Computed values

a-HfO₂ with an OH site density of 6.7 sites/nm², trimethylgallium adsorbed on a full inhibitor layer of aniline (bound by aniline + OH* → C6H6N* + H2O; 4.2 per nm²), less one molecule per cell,, slab cell with a surface area of 1.19 nm²
functional: transition-state theory on r²SCAN+rVV10
remark: not checked against measurements; one patch of a glass that a learned potential made; with estimated vibrations
Arrhenius activation energy of molecular desorption (250 °C): 0.58 eV
log10 of the prefactor of molecular desorption in s⁻¹ (250 °C): 16.1
log10 of the rate constant of molecular desorption in s⁻¹ (150 °C): 9.1
log10 of the rate constant of molecular desorption in s⁻¹ (250 °C): 10.5
log10 of the rate constant of molecular desorption in s⁻¹ (350 °C): 11.3